the gas-phase reaction Rh(EtCp)(CO)2 + H2 → RhH(CO)2 + EtCpH / transition-state theory on CCSD(T)//PBE0-D3(BJ) (remark: not checked against measurements; the saddle lies below the separated products; oxidative addition wasn't searched) / log10 of the rate per molecule in s⁻¹ at a co-reactant partial pressure of 100 Pa and 200 °C: -14.0 / log10 of the rate per molecule in s⁻¹ at a co-reactant partial pressure of 100 Pa and 300 °C: -10.9 / log10 of the rate per molecule in s⁻¹ at a co-reactant partial pressure of 100 Pa and 400 °C: -8.7
the gas-phase reaction SiMe3(OMe) + HF → SiMe2F(OMe) + CH4 / transition-state theory on CCSD(T)//PBE0-D3(BJ) (remark: not checked against measurements; the barrier from the reactants' complex may be much higher) / log10 of the rate per molecule in s⁻¹ at a co-reactant partial pressure of 100 Pa and 200 °C: -13.3 / log10 of the rate per molecule in s⁻¹ at a co-reactant partial pressure of 100 Pa and 300 °C: -10.5 / log10 of the rate per molecule in s⁻¹ at a co-reactant partial pressure of 100 Pa and 400 °C: -8.6
gas-phase reaction MoBr5 + NH3 → MoBr4(NH2) + HBr / transition-state theory on ωB97M-V//PBE0-D3(BJ) (remark: not checked against measurements; the barrier from the reactants' complex may be much higher) / log10 of the rate per molecule in s⁻¹ at a co-reactant partial pressure of 100 Pa and 200 °C: -2.5 / log10 of the rate per molecule in s⁻¹ at a co-reactant partial pressure of 100 Pa and 300 °C: -1.7 / log10 of the rate per molecule in s⁻¹ at a co-reactant partial pressure of 100 Pa and 400 °C: -1.2
gas-phase reaction NbEt5 + NH3 → NbEt4(NH2) + C2H6 / transition-state theory on ωB97M(2)//PBE0-D3(BJ) (remark: not checked against measurements; the barrier from the reactants' complex may be much higher) / log10 of the rate per molecule in s⁻¹ at a co-reactant partial pressure of 100 Pa and 200 °C: -4.0 / log10 of the rate per molecule in s⁻¹ at a co-reactant partial pressure of 100 Pa and 300 °C: -2.9 / log10 of the rate per molecule in s⁻¹ at a co-reactant partial pressure of 100 Pa and 400 °C: -2.1
gas-phase reaction Ti(OiPr)4 + H2 → TiH(OiPr)3 + iPrOH / transition-state theory on r2SCAN-D4//PBE0-D3(BJ) (remark: not checked against measurements; the saddle lies below the separated products) / log10 of the rate per molecule in s⁻¹ at a co-reactant partial pressure of 100 Pa and 200 °C: -10.9 / log10 of the rate per molecule in s⁻¹ at a co-reactant partial pressure of 100 Pa and 300 °C: -8.2 / log10 of the rate per molecule in s⁻¹ at a co-reactant partial pressure of 100 Pa and 400 °C: -6.4
the gas-phase reaction TaBr5 + HF → TaFBr4 + HBr / transition-state theory on ωB97M-V//PBE0-D3(BJ) (remark: not checked against measurements; the reactants first form a complex; the barrier from the reactants' complex may be much higher) / log10 of the rate per molecule in s⁻¹ at a co-reactant partial pressure of 100 Pa and 200 °C: 2.9 / log10 of the rate per molecule in s⁻¹ at a co-reactant partial pressure of 100 Pa and 300 °C: 2.9 / log10 of the rate per molecule in s⁻¹ at a co-reactant partial pressure of 100 Pa and 400 °C: 3.0
gas-phase reaction Hf(OiPr)4 + H2O → Hf(OH)(OiPr)3 + iPrOH / transition-state theory on PBE0-D3(BJ) (remark: not checked against measurements; the saddle lies below the separated products; the reactants first form a complex; the barrier from the reactants' complex may be much higher) / log10 of the rate per molecule in s⁻¹ at a co-reactant partial pressure of 100 Pa and 200 °C: 1.7 / log10 of the rate per molecule in s⁻¹ at a co-reactant partial pressure of 100 Pa and 300 °C: 1.5 / log10 of the rate per molecule in s⁻¹ at a co-reactant partial pressure of 100 Pa and 400 °C: 1.3
gas-phase reaction Rh(thd)(cod) + H2 → RhH(cod) + Hthd, cod: 1,5-cyclooctadiene, thd: 2,2,6,6-tetramethyl-3,5-heptanedionato / transition-state theory on ωB97M(2)//PBE0-D3(BJ) (remark: not checked against measurements; the saddle lies below the separated products; oxidative addition wasn't searched) / log10 of the rate per molecule in s⁻¹ at a co-reactant partial pressure of 100 Pa and 200 °C: -9.9 / log10 of the rate per molecule in s⁻¹ at a co-reactant partial pressure of 100 Pa and 300 °C: -6.8 / log10 of the rate per molecule in s⁻¹ at a co-reactant partial pressure of 100 Pa and 400 °C: -5.2
the gas-phase reaction MgCp2 + NH3 → MgCp(NH2) + CpH / transition-state theory on PBE0-D3(BJ) (remark: not checked against measurements; the saddle lies below the separated products; the barrier from the reactants' complex may be much higher) / log10 of the rate per molecule in s⁻¹ at a co-reactant partial pressure of 100 Pa and 200 °C: -5.1 / log10 of the rate per molecule in s⁻¹ at a co-reactant partial pressure of 100 Pa and 300 °C: -3.6 / log10 of the rate per molecule in s⁻¹ at a co-reactant partial pressure of 100 Pa and 400 °C: -2.5
gas-phase reaction Rh(C5Me5)(cod) + H2 → RhH(cod) + C5Me5H, cod: 1,5-cyclooctadiene / transition-state theory on PBE0-D3(BJ) (remark: not checked against measurements; the saddle lies below the separated products; oxidative addition wasn't searched) / log10 of the rate per molecule in s⁻¹ at a co-reactant partial pressure of 100 Pa and 200 °C: -14.3 / log10 of the rate per molecule in s⁻¹ at a co-reactant partial pressure of 100 Pa and 300 °C: -11.2 / log10 of the rate per molecule in s⁻¹ at a co-reactant partial pressure of 100 Pa and 400 °C: -9.1
the gas-phase reaction Sn(dmamp)2 + HF → SnF(dmamp) + Hdmamp, dmamp: 1-dimethylamino-2-methyl-2-propoxo / transition-state theory on ωB97M(2)//PBE0-D3(BJ) (remark: not checked against measurements; the saddle lies below the separated products; the reactants first form a complex; the barrier from the reactants' complex may be much higher) / log10 of the rate per molecule in s⁻¹ at a co-reactant partial pressure of 100 Pa and 200 °C: 5.0 / log10 of the rate per molecule in s⁻¹ at a co-reactant partial pressure of 100 Pa and 300 °C: 4.5 / log10 of the rate per molecule in s⁻¹ at a co-reactant partial pressure of 100 Pa and 400 °C: 4.2
the gas-phase reaction SnCl4 + H2S → SnCl3(SH) + HCl / transition-state theory on ωB97M-V//PBE0-D3(BJ) (remark: not checked against measurements; the barrier from the reactants' complex may be much higher) / log10 of the rate per molecule in s⁻¹ at a co-reactant partial pressure of 100 Pa and 200 °C: -5.8 / log10 of the rate per molecule in s⁻¹ at a co-reactant partial pressure of 100 Pa and 300 °C: -4.2 / log10 of the rate per molecule in s⁻¹ at a co-reactant partial pressure of 100 Pa and 400 °C: -3.1
gas-phase reaction Bi(OtBu)3 + NH3 → Bi(NH2)(OtBu)2 + tBuOH / transition-state theory on ωB97M-V//PBE0-D3(BJ) (remark: not checked against measurements; the barrier from the reactants' complex may be much higher) / log10 of the rate per molecule in s⁻¹ at a co-reactant partial pressure of 100 Pa and 200 °C: -5.8 / log10 of the rate per molecule in s⁻¹ at a co-reactant partial pressure of 100 Pa and 300 °C: -4.5 / log10 of the rate per molecule in s⁻¹ at a co-reactant partial pressure of 100 Pa and 400 °C: -3.6
gas-phase reaction GeCl4 + NH3 → GeCl3(NH2) + HCl / transition-state theory on CCSD(T)//PBE0-D3(BJ) (remark: not checked against measurements; the barrier from the reactants' complex may be much higher) / log10 of the rate per molecule in s⁻¹ at a co-reactant partial pressure of 100 Pa and 200 °C: -5.4 / log10 of the rate per molecule in s⁻¹ at a co-reactant partial pressure of 100 Pa and 300 °C: -4.0 / log10 of the rate per molecule in s⁻¹ at a co-reactant partial pressure of 100 Pa and 400 °C: -3.0
gas-phase reaction As(OMe)3 + NH3 → As(NH2)(OMe)2 + MeOH / transition-state theory on PBE0-D3(BJ) (remark: not checked against measurements; the barrier from the reactants' complex may be much higher) / log10 of the rate per molecule in s⁻¹ at a co-reactant partial pressure of 100 Pa and 200 °C: -11.3 / log10 of the rate per molecule in s⁻¹ at a co-reactant partial pressure of 100 Pa and 300 °C: -9.0 / log10 of the rate per molecule in s⁻¹ at a co-reactant partial pressure of 100 Pa and 400 °C: -7.3
gas-phase reaction NiCp2 + H2 → NiCpH + CpH / transition-state theory on r2SCAN-D4//PBE0-D3(BJ) (remark: not checked against measurements; the saddle lies below the separated products; oxidative addition wasn't searched) / log10 of the rate per molecule in s⁻¹ at a co-reactant partial pressure of 100 Pa and 200 °C: -10.9 / log10 of the rate per molecule in s⁻¹ at a co-reactant partial pressure of 100 Pa and 300 °C: -8.2 / log10 of the rate per molecule in s⁻¹ at a co-reactant partial pressure of 100 Pa and 400 °C: -6.2
gas-phase reaction Al(OiPr)3 + NH3 → Al(NH2)(OiPr)2 + iPrOH / transition-state theory on r2SCAN-D4//PBE0-D3(BJ) (remark: not checked against measurements; the saddle lies below the separated products; the reactants first form a complex; the barrier from the reactants' complex may be much higher) / log10 of the rate per molecule in s⁻¹ at a co-reactant partial pressure of 100 Pa and 200 °C: 4.7 / log10 of the rate per molecule in s⁻¹ at a co-reactant partial pressure of 100 Pa and 300 °C: 5.7 / log10 of the rate per molecule in s⁻¹ at a co-reactant partial pressure of 100 Pa and 400 °C: 5.6
gas-phase reaction Zn(OiPr)2 + H2O → Zn(OH)(OiPr) + iPrOH / transition-state theory on PBE0-D3(BJ) (remark: not checked against measurements; the saddle lies below the separated products; the reactants first form a complex; the barrier from the reactants' complex may be much higher) / log10 of the rate per molecule in s⁻¹ at a co-reactant partial pressure of 100 Pa and 200 °C: 4.6 / log10 of the rate per molecule in s⁻¹ at a co-reactant partial pressure of 100 Pa and 300 °C: 4.2 / log10 of the rate per molecule in s⁻¹ at a co-reactant partial pressure of 100 Pa and 400 °C: 3.9
the gas-phase reaction AlCp3 + H2O → AlCp2(OH) + CpH / transition-state theory on ωB97M(2)//PBE0-D3(BJ) (remark: not checked against measurements; the reactants first form a complex; the barrier from the reactants' complex may be much higher) / log10 of the rate per molecule in s⁻¹ at a co-reactant partial pressure of 100 Pa and 200 °C: 4.1 / log10 of the rate per molecule in s⁻¹ at a co-reactant partial pressure of 100 Pa and 300 °C: 3.7 / log10 of the rate per molecule in s⁻¹ at a co-reactant partial pressure of 100 Pa and 400 °C: 3.4
gas-phase reaction Ta(OMe)5 + SiH4 → TaH(OMe)4 + SiH3(OMe) / transition-state theory on r2SCAN-D4//PBE0-D3(BJ) (remark: not checked against measurements; the saddle lies below the separated products) / log10 of the rate per molecule in s⁻¹ at a co-reactant partial pressure of 100 Pa and 200 °C: -1.6 / log10 of the rate per molecule in s⁻¹ at a co-reactant partial pressure of 100 Pa and 300 °C: -1.1 / log10 of the rate per molecule in s⁻¹ at a co-reactant partial pressure of 100 Pa and 400 °C: -0.7
the gas-phase reaction ZrCp2Me2 + NH3 → ZrCp2Me(NH2) + CH4 / transition-state theory on r2SCAN-D4//PBE0-D3(BJ) (remark: not checked against measurements; the barrier from the reactants' complex may be much higher) / log10 of the rate per molecule in s⁻¹ at a co-reactant partial pressure of 100 Pa and 200 °C: -5.0 / log10 of the rate per molecule in s⁻¹ at a co-reactant partial pressure of 100 Pa and 300 °C: -3.8 / log10 of the rate per molecule in s⁻¹ at a co-reactant partial pressure of 100 Pa and 400 °C: -3.0
the gas-phase reaction TiCp(OMe)3 + H2O → TiCp(OH)(OMe)2 + MeOH / transition-state theory on CCSD(T)//PBE0-D3(BJ) (remark: not checked against measurements; the barrier from the reactants' complex may be much higher) / log10 of the rate per molecule in s⁻¹ at a co-reactant partial pressure of 100 Pa and 200 °C: -1.8 / log10 of the rate per molecule in s⁻¹ at a co-reactant partial pressure of 100 Pa and 300 °C: -1.2 / log10 of the rate per molecule in s⁻¹ at a co-reactant partial pressure of 100 Pa and 400 °C: -0.7
gas-phase reaction MoCl5 + HF → MoFCl4 + HCl / transition-state theory on CCSD(T)//PBE0-D3(BJ) (remark: not checked against measurements; the barrier from the reactants' complex may be much higher) / log10 of the rate per molecule in s⁻¹ at a co-reactant partial pressure of 100 Pa and 200 °C: -0.3 / log10 of the rate per molecule in s⁻¹ at a co-reactant partial pressure of 100 Pa and 300 °C: 0.3 / log10 of the rate per molecule in s⁻¹ at a co-reactant partial pressure of 100 Pa and 400 °C: 0.7
gas-phase reaction ZnCl2 + H2S → ZnCl(SH) + HCl / transition-state theory on ωB97M(2)//PBE0-D3(BJ) (remark: not checked against measurements; the barrier from the reactants' complex may be much higher) / log10 of the rate per molecule in s⁻¹ at a co-reactant partial pressure of 100 Pa and 200 °C: -0.6 / log10 of the rate per molecule in s⁻¹ at a co-reactant partial pressure of 100 Pa and 300 °C: 0.2 / log10 of the rate per molecule in s⁻¹ at a co-reactant partial pressure of 100 Pa and 400 °C: 0.8